Computed values

Task: estimate the GGA-PBE result for Ga2Ru (space group P4/mmm).
Answer: density of states within about 0.2 eV of the Fermi level 0.374 states/eV per atom and mean Fermi velocity 8.255 10⁵ m/s

Task: estimate the PBE+U result for Na3V4O8 (space group #59).
Answer: largest spin moment on one atom 1.840 μB